Computed values

Compound	Space group	System	Functional	Remark	Result
rhombohedral Ca$_{3}$La$_{4}$O$_{9}$	R3, #146	hole transport	HSE06 with spin–orbit coupling	-	highest power factor over relaxation time (900 K) 14 ×10¹⁰ W/(m K² s)
Cs2Zn3S4	Ibam	holes	HSE06 with spin–orbit coupling	-	highest power factor over relaxation time (600 K) 25 ×10¹⁰ W/(m K² s); highest power factor over relaxation time (900 K) 35 ×10¹⁰ W/(m K² s)
tetragonal Y$_{2}$Ge$_{2}$O$_{7}$	-	hole transport	r²SCAN with spin–orbit coupling	The holes are so heavy that they may hop rather than move in bands, which the calculation assumes	highest power factor over relaxation time (900 K) 8.5 ×10¹⁰ W/(m K² s)
trigonal ordered W$_{0.5}$Mo$_{0.5}$Se$_{2}$	P$\bar{3}$m1, #164	hole transport	HSE06 with spin–orbit coupling	-	highest power factor over relaxation time (300 K) 6.5 ×10¹⁰ W/(m K² s); highest power factor over relaxation time (600 K) 13 ×10¹⁰ W/(m K² s); highest power factor over relaxation time (900 K) 23 ×10¹⁰ W/(m K² s)
cubic Ca$_{6}$GeO$_{8}$	Fm$\bar{3}$m, #225	hole transport	HSE06 with spin–orbit coupling	-	highest power factor over relaxation time (300 K) 41 ×10¹⁰ W/(m K² s); highest power factor over relaxation time (600 K) 57 ×10¹⁰ W/(m K² s); highest power factor over relaxation time (900 K) 56 ×10¹⁰ W/(m K² s)
SrZrSi2O7	P21/c	electrons	r²SCAN with spin–orbit coupling	The electrons are so heavy that they may hop rather than move in bands, which the calculation assumes	highest power factor over relaxation time (600 K) 4.5 ×10¹⁰ W/(m K² s); highest power factor over relaxation time (900 K) 4.2 ×10¹⁰ W/(m K² s)
rhombohedral Sn$_{4}$GeTe$_{4}$Se	R3m, #160	conduction electrons	r²SCAN with spin–orbit coupling	The undoped crystal's own electrons and holes change the coefficient by 10 μV/K or more up to 10¹⁸ per cm³ at 300 K, up to 10¹⁹ at 600 K and up to 10²⁰ at 900 K, and the second set's often at heavier doping and lower temperature too. Those values hang on the gap, and on giving electrons and holes the same relaxation time. r2SCAN usually makes a gap too narrow. HSE06 gives these bands a gap of 0.17 eV	highest power factor over relaxation time (300 K) 17 ×10¹⁰ W/(m K² s); highest power factor over relaxation time (600 K) 64 ×10¹⁰ W/(m K² s); highest power factor over relaxation time (900 K) 130 ×10¹⁰ W/(m K² s)
In4GeS4	Pa-3	holes	hybrid DFT (HSE06)	-	highest power factor over relaxation time (600 K) 22 ×10¹⁰ W/(m K² s); highest power factor over relaxation time (900 K) 25 ×10¹⁰ W/(m K² s)
Rb2KInF6	Fm-3m	holes	HSE06 with spin–orbit coupling	-	highest power factor over relaxation time (300 K) 37 ×10¹⁰ W/(m K² s); highest power factor over relaxation time (600 K) 41 ×10¹⁰ W/(m K² s); highest power factor over relaxation time (900 K) 37 ×10¹⁰ W/(m K² s)
triclinic Ba$_{3}$SrMo$_{4}$O$_{16}$	P1, #1	hole transport	r²SCAN with spin–orbit coupling	The holes are so heavy that they may hop rather than move in bands, which the calculation assumes	highest power factor over relaxation time (300 K) 11 ×10¹⁰ W/(m K² s); highest power factor over relaxation time (600 K) 13 ×10¹⁰ W/(m K² s); highest power factor over relaxation time (900 K) 13 ×10¹⁰ W/(m K² s)
monoclinic Sr$_{3}$Be$_{2}$O$_{5}$	P2$_{1}$/c, #14	hole transport	HSE06 with spin–orbit coupling	-	highest power factor over relaxation time (900 K) 16 ×10¹⁰ W/(m K² s)
orthorhombic Cs$_{4}$Mg$_{3}$H$_{10}$	Cmce, #64	hole transport	r²SCAN with spin–orbit coupling	-	highest power factor over relaxation time (900 K) 25 ×10¹⁰ W/(m K² s)